Compound & System & Functional & Remark & Result \\
\hline
bare a-Al2O3 & C atom (bonded to 3 H and C) of intact adsorbed EtSH, surface coverage 0.90 nm⁻² & HSE06 ΔSCF on r2SCAN+rVV10 geometries & not checked against measurements; one small patch, and a learned potential made the glass; at best metastable, as a reacted form is lower & core-level C 1s binding-energy shift (relative to C bonded to 3 H and C in gaseous EtSH) 0.09 eV \\
clean Rh(111) & C atom (in C10H10Co2O4; bonded to O and Co, and to 3 Rh of the surface) of reacted dicobalt hexacarbonyl tert-butylacetylene (split into C10H10Co2O4 (on Rh) and 2 × CO (on Rh)), surface coverage 1.01 nm⁻² & PBEsol ΔSCF on r2SCAN+rVV10 geometries & not checked against measurements; other products may be lower & core-level C 1s binding-energy shift (relative to C bonded to O and Co in gaseous CCTBA, a mean over 6 such atoms, after adding the adsorbate-free surface's work function) -2.29 eV \\
hydroxylated m-ZrO2(-111) at a bridging OH coverage of 4.5 nm⁻² & C atom (bonded to 2 H, C and Si) of intact adsorbed Si(nPr)Cl3, surface coverage 0.75 nm⁻² & HSE06 ΔSCF on r2SCAN+rVV10 geometries & not checked against measurements; partly dissociated, with a bond stretched by over 18%; at best metastable, as a reacted form is lower; a bond of the surface opens & core-level C 1s binding-energy shift (relative to C bonded to 2 H, C and Si in gaseous Si(nPr)Cl3) -2.33 eV \\
am-HfO2 with a surface OH concentration of 6.7 per nm² & C atom (bonded to 2 H and O, and to O of the surface) of intact adsorbed HCHO, surface coverage 0.84 nm⁻² & r2SCAN ΔSCF on r2SCAN+rVV10 geometries & not checked against measurements; one small patch, and a learned potential made the glass; at best metastable, as a reacted form is lower; a bond of the surface opens & core-level C 1s binding-energy shift (relative to C bonded to 2 H and O in gaseous HCHO) -1.55 eV; initial-state part of the C 1s shift (relative to C bonded to 2 H and O in gaseous HCHO) 0.31 eV; final-state (screening) part of the C 1s shift (relative to C bonded to 2 H and O in gaseous HCHO) -1.86 eV \\
β-Si3N4(0001) slab terminated by 6.0 OH and 6.0 NH per square nanometer of surface & C atom (bonded to 3 H and Ga; one of 3 alike) of intact adsorbed GaMe3, surface coverage 0.67 nm⁻² & PBEsol ΔSCF on r2SCAN+rVV10 geometries & not checked against measurements; the surface is metastable, as it has a lower form & core-level C 1s binding-energy shift (relative to C bonded to 3 H and Ga in gaseous GaMe3) -0.82 eV \\
p(2×2)-O/Pt(111) (0.25 ML, fcc hollow) & C atom (in C9H15Pt; bonded to H, 2 C and Pt; one of 3 alike) of the adsorbed product of the step Pt(MeCp)Me3 → C9H15Pt* + H* (Pt(MeCp)Me3 dissociates at a C-H bond of the ring's methyl), surface coverage 0.94 nm⁻² & PBEsol ΔSCF on r2SCAN+rVV10 geometries & not checked against measurements; the program warned about the relaxation's electronic state; the product may have lower forms & core-level C 1s binding-energy shift (relative to C bonded to H, 2 C and Pt in gaseous Pt(MeCp)Me3, C-C 1.43 Å, C-Pt 2.33 Å, after adding the adsorbate-free surface's work function) 0.08 eV \\
clean Co(0001) & C atom (in C6H15NSi; bonded to H, N and 2 C; one of 2 alike) of reacted SiH3(NiPr2) (split into C6H15NSi (on Co) and 2 × H (on Co)), surface coverage 1.19 nm⁻² & r2SCAN ΔSCF on r2SCAN+rVV10 geometries & not checked against measurements; other products may be lower; the hole is probably overscreened in this small cell & core-level C 1s binding-energy shift (relative to C bonded to H, N and 2 C in gaseous SiH3(NiPr2), after adding the adsorbate-free surface's work function) -0.36 eV \\
clean Al(111) & C atom (in C5H5Ru; bonded to H, 2 C and Ru; one of 5 alike) of the adsorbed product of the step RuCp2 → Ru(C5H5)* + C5H5*, surface coverage 0.91 nm⁻² & RPBE ΔSCF on r2SCAN+rVV10 geometries & not checked against measurements; the product may have lower forms & core-level C 1s binding-energy shift (relative to C bonded to H, 2 C and Ru in gaseous RuCp2, after adding the adsorbate-free surface's work function) -1.39 eV \\
Ru(0001) with 1 ML of H in fcc sites & C atom (in a molecule with no bond to the surface; bonded to H and 2 C; one of 5 alike) of intact adsorbed PhSH, surface coverage 0.99 nm⁻² & r2SCAN ΔSCF on r2SCAN+rVV10 geometries & not checked against measurements; a charge-transfer final state, so the main line may lie higher & core-level C 1s binding-energy shift (relative to C bonded to H and 2 C in gaseous PhSH, a mean over 5 such atoms, after adding the adsorbate-free surface's work function) -1.00 eV; final-state (screening) part of the C 1s shift (relative to C bonded to H and 2 C in gaseous PhSH, a mean over 5 such atoms, after adding the adsorbate-free surface's work function) -1.63 eV \\
p(2×2)-O/Ir(111) (0.25 ML, fcc hollow) & C atom (bonded to 2 H and 2 C; one of 2 alike) of intact adsorbed BuSH, surface coverage 0.98 nm⁻² & r2SCAN ΔSCF on r2SCAN+rVV10 geometries & not checked against measurements; the hole is probably overscreened in this small cell & core-level C 1s binding-energy shift (relative to C bonded to 2 H and 2 C in gaseous BuSH, the lower in binding energy of 2 such, after adding the adsorbate-free surface's work function) -0.58 eV; initial-state part of the C 1s shift (relative to C bonded to 2 H and 2 C in gaseous BuSH, the lower in binding energy of 2 such, after adding the adsorbate-free surface's work function) 0.90 eV; final-state (screening) part of the C 1s shift (relative to C bonded to 2 H and 2 C in gaseous BuSH, the lower in binding energy of 2 such, after adding the adsorbate-free surface's work function) -1.48 eV \\
bare cubic TaN(100), distorted & C atom (bonded to H, O and 2 C; one of 4 alike) of intact adsorbed Ti(OiPr)4, coverage 0.65 per nm² & r2SCAN ΔSCF on r2SCAN+rVV10 geometries & not checked against measurements; the thin slab distorts; the surface is metastable, as it has a lower form; the slab is probably too thin, so it may be 0.4 eV off; the hole is probably overscreened in this small cell & core-level C 1s binding-energy shift (relative to C bonded to H, O and 2 C in gaseous Ti(OiPr)4, after adding the adsorbate-free surface's work function) -1.06 eV; final-state (screening) part of the C 1s shift (relative to C bonded to H, O and 2 C in gaseous Ti(OiPr)4, after adding the adsorbate-free surface's work function) -1.82 eV \\
chlorine-passivated Si0.5Ge0.5(100)-2×1 surface (one Cl on each dimer atom) & C atom (in C5H5; bonded to H and 2 C; one of 3 alike) of reacted MgCp2 (turned into C10H10ClMg (with Cl from the slab, on Cl and Si)), surface coverage 0.82 nm⁻² & PBEsol ΔSCF on r2SCAN+rVV10 geometries & not checked against measurements; one random arrangement of the alloy; other products may be lower; less sure, as electrons probably drifted into a level that the hole pulls down & core-level C 1s binding-energy shift (relative to C bonded to H, 2 C and Mg in gaseous MgCp2) -0.41 eV \\
p(2×1)-O/W(110) (0.5 ML, threefold hollow) & C atom (in CH3O; bonded to 3 H and O) of the adsorbed product of the step MeOH → OMe* + H* (MeOH dissociates at a bond to H), surface coverage 0.88 nm⁻² & PBEsol ΔSCF on r2SCAN+rVV10 geometries & not checked against measurements; the product may have lower forms & core-level C 1s binding-energy shift (relative to C bonded to 3 H and O in gaseous MeOH, after adding the adsorbate-free surface's work function) -1.30 eV \\
bare diamond(100), with symmetric dimers (2×1) & C atom (in C2H3O2; bonded to 2 O and C, and to C of the surface) of reacted acetic acid (split into C2H3O2 (on C) and H (on C)), coverage 0.99 per nm² & HSE06 ΔSCF on r2SCAN+rVV10 geometries & not checked against measurements; other products may be lower & core-level C 1s binding-energy shift (relative to C bonded to 2 O and C in gaseous AcOH) -2.15 eV \\
clean Cu(111) & C atom (bonded to O and Ru) of intact adsorbed tricarbonyl(1,3-cyclohexadiene)ruthenium, surface coverage 1.14 nm⁻² & r2SCAN ΔSCF on r2SCAN+rVV10 geometries & not checked against measurements; partly dissociated, with a bond stretched by over 18%; at best metastable, as a reacted form is lower & core-level C 1s binding-energy shift (relative to C bonded to O and Ru in gaseous Ru(chd)(CO)3, after adding the adsorbate-free surface's work function) -1.79 eV; initial-state part of the C 1s shift (relative to C bonded to O and Ru in gaseous Ru(chd)(CO)3, after adding the adsorbate-free surface's work function) 0.63 eV \\
clean Pd(111) & C atom (in C2H5; bonded to 2 H and C, and to Pd of the surface; one of 2 alike) of reacted GaEt3 (split into C2H5Ga (on Pd) and 2 × C2H5 (on Pd)), surface coverage 0.95 nm⁻² & r2SCAN ΔSCF on r2SCAN+rVV10 geometries & not checked against measurements; other products may be lower & core-level C 1s binding-energy shift (relative to C bonded to 2 H, C and Ga in gaseous GaEt3, after adding the adsorbate-free surface's work function) -1.03 eV; initial-state part of the C 1s shift (relative to C bonded to 2 H, C and Ga in gaseous GaEt3, after adding the adsorbate-free surface's work function) 1.96 eV; final-state (screening) part of the C 1s shift (relative to C bonded to 2 H, C and Ga in gaseous GaEt3, after adding the adsorbate-free surface's work function) -2.99 eV \\
clean Mo(110) & C atom (bonded to 3 H and C; one of 6 alike) of intact adsorbed SiH2(NHtBu)2, surface coverage 0.65 nm⁻² & PBEsol ΔSCF on r2SCAN+rVV10 geometries & not checked against measurements; at best metastable, as a reacted form is lower & core-level C 1s binding-energy shift (relative to C bonded to 3 H and C in gaseous SiH2(NHtBu)2, after adding the adsorbate-free surface's work function) -0.83 eV \\
hydroxylated α-cristobalite SiO2(101) (single silanols, 4.9 OH/nm²) & C atom (in C7H9Mn; bonded to 3 C and Mn) of the adsorbed product of the step O-H* + Mn(EtCp)2 → O-Mn(EtCp)* + EtCpH, surface coverage 0.61 nm⁻² & r2SCAN ΔSCF on r2SCAN+rVV10 geometries & not checked against measurements; the free molecule's spin state is unsure; the product may have lower forms & core-level C 1s binding-energy shift (relative to C bonded to 4 H in gaseous CH4) -1.31 eV; initial-state part of the C 1s shift (relative to C bonded to 4 H in gaseous CH4) 0.93 eV; final-state (screening) part of the C 1s shift (relative to C bonded to 4 H in gaseous CH4) -2.24 eV \\
AlN(10-10), with one NH2 on each top Al and one H on each top N & C atom (bonded to 3 H and Al; C-Al 1.97 Å) of intact adsorbed AlMe3, coverage 1.08 per nm² & r2SCAN ΔSCF on r2SCAN+rVV10 geometries & not checked against measurements & core-level C 1s binding-energy shift (relative to C bonded to 3 H and Al in gaseous AlMe3) -2.41 eV; initial-state part of the C 1s shift (relative to C bonded to 3 H and Al in gaseous AlMe3) -1.51 eV; final-state (screening) part of the C 1s shift (relative to C bonded to 3 H and Al in gaseous AlMe3) -0.90 eV \\
clean rutile-TiO2(110) slab & C atom (in C5HF6O2; bonded to O and 2 C; one of 2 alike) of reacted hexafluoroacetylacetone (enol) (split into C5HF6O2 (on Ti) and H (on O)), surface coverage 0.87 nm⁻² & r2SCAN ΔSCF on r2SCAN+rVV10 geometries & not checked against measurements; other products may be lower & core-level C 1s binding-energy shift (relative to C bonded to O and 2 C in gaseous Hhfac, a mean over 2 such atoms) -1.20 eV; initial-state part of the C 1s shift (relative to C bonded to O and 2 C in gaseous Hhfac, a mean over 2 such atoms) 0.50 eV; final-state (screening) part of the C 1s shift (relative to C bonded to O and 2 C in gaseous Hhfac, a mean over 2 such atoms) -1.70 eV \\
GaAs(110) (clean surface) & C atom (bonded to H and 2 C; C-C 1.38 to 1.43 Å) of intact adsorbed Pt(MeCp)Me3, surface coverage 0.74 nm⁻² & r2SCAN ΔSCF on r2SCAN+rVV10 geometries & not checked against measurements; partly dissociated, with a bond stretched by over 18% & core-level C 1s binding-energy shift (relative to C bonded to H, 2 C and Pt in gaseous Pt(MeCp)Me3, 1.41, 1.43 and 2.33 Å from its heavy neighbours) -1.23 eV; initial-state part of the C 1s shift (relative to C bonded to H, 2 C and Pt in gaseous Pt(MeCp)Me3, 1.41, 1.43 and 2.33 Å from its heavy neighbours) 0.36 eV; final-state (screening) part of the C 1s shift (relative to C bonded to H, 2 C and Pt in gaseous Pt(MeCp)Me3, 1.41, 1.43 and 2.33 Å from its heavy neighbours) -1.59 eV \\
hydroxylated wurtzite ZnO(0001) with a bridging OH density of 5.6 × 10¹⁴ cm⁻² & C atom (bonded to 2 H and C, and to Zn of the surface) of intact adsorbed C2H4, surface coverage 0.92 nm⁻² & HSE06 ΔSCF on r2SCAN+rVV10 geometries & not checked against measurements; the slab has an unscreened polarization field; a bond of the surface opens & core-level C 1s binding-energy shift (relative to C bonded to 2 H and C in gaseous C2H4) -4.35 eV \\
bare Ge(100), with buckled dimers (p(2×2)) & C atom (in CH3; bonded to 3 H, and to Ge of the surface) of the adsorbed product of the step AlMe2(OiPr) → AlMe(OiPr)* + Me*, coverage 0.78 per nm² & HSE06 ΔSCF on r2SCAN+rVV10 geometries & not checked against measurements; the product may have lower forms & core-level C 1s binding-energy shift (relative to C bonded to 3 H and Al in gaseous AlMe2(OiPr)) -1.00 eV \\
Cu2O(111) (clean surface) & C atom (in C4H10Ga; bonded to 2 H, C and Ga; one of 2 alike) of reacted GaEt3 (split into C4H10Ga (on O) and C2H5CuO (with CuO from the slab, with no bond to the surface)), surface coverage 0.81 nm⁻² & HSE06 ΔSCF on r2SCAN+rVV10 geometries & not checked against measurements; another termination may be more stable; the surface is metastable, as it has a lower form; includes a rearrangement of the slab; other products may be lower & core-level C 1s binding-energy shift (relative to C bonded to 2 H, C and Ga in gaseous GaEt3) -0.68 eV \\